Calculated properties

FeRu3Ga2 (space group P4/mmm) | r2SCAN meta-GGA | average atomic basin volume of iron from Bader analysis: 10.0 Å3 | average atomic basin volume of ruthenium from Bader analysis: 16.0 Å3 | average atomic basin volume of gallium from Bader analysis: 10.8 Å3
C6H6CdN10O2S (space group #2) | r2SCAN+rVV10 | ΔHf: 0.02 eV per atom